Calculations on Pb<sub>7</sub>STe<sub>6</sub> [C2/m] (biaxial ε<sub>∥</sub> = -0.5%, (001) plane) with SevenNet-0 (machine-learned potential) yield a volume of 33.9 Å³/atom.
Calculations on PbH<sub>4</sub> [I-43m] with HSE06+D3 (remark: doubtful) yield a hole mass (harmonic mean over directions) of 0.917 m_e.
With PBEsol, we obtain for MnAl<sub>4</sub> [I4/m] a volume of 14.1 Å³/atom.
Calculations on Pb<sub>2</sub>ZnSnTe<sub>4</sub> [P4/mmm] (P = 0.5 GPa) with SOGGA yield a density of states within about 0.2 eV of the Fermi level of 0.225 states/eV per atom.